Simulation summary

hybrid DFT (HSE06) run on AlO3Sc, (010) film, ~8 Å thick, indexed on the ordered crystal's axes, outermost Sc replaced by Ga finished: computed smallest direct gap = 4.741 eV
DFT-PBEsol run on K2PbSe4Sn2 [C2/m] finished: computed smallest direct gap = 0.692 eV
hybrid DFT (HSE06) run on GeI4Pb [C2/m], sheet, 1-layer finished: computed smallest direct gap = 3.376 eV
WC run on AgCl [R3m], (11-20) surface, 8.4 Å film finished: computed smallest direct gap = 1.750 eV [experiment: bulk AgCl (phase not stated): smallest direct gap 5.46 eV (4.2 K, exciton peak plus binding energy, optical absorption)]
mBEEF run on Cs2SnHgBr6 [R-3] finished: computed smallest direct gap = 1.231 eV
HSE12+SOC run on CaIMgSb [R-3m] finished: computed smallest direct gap = 2.785 eV, hole mass (harmonic mean over directions) = 0.369 m_e
hybrid DFT (HSE06) run on MoN3Y [Pmc2_1] finished: computed smallest direct gap = 2.674 eV
hybrid DFT (HSE06) run on Ag2CaSe2 [P-3m1], (11-20)-oriented surface, 6.4 Å thick film finished: computed smallest direct gap = 1.825 eV
r2SCAN+D3(BJ) run on SbSe2 [C2/m], sheet, 2-layer stack finished: computed smallest direct gap = 1.515 eV
HSE06+D3(BJ) run on Cl6Na2Zr [R-3], sheet, 3-layer stack finished: computed smallest direct gap = 5.099 eV, hole mass (harmonic mean over directions) = 7.074 m_e
hybrid DFT (HSE06) run on CaClCs2I3 [Immm], (010)-oriented surface, 15.1 Å thick film finished: computed smallest direct gap = 4.655 eV
HISS run on RaS3Sr2 [P-3m1] finished: computed smallest direct gap = 4.003 eV, hole mass (harmonic mean over directions) = 0.643 m_e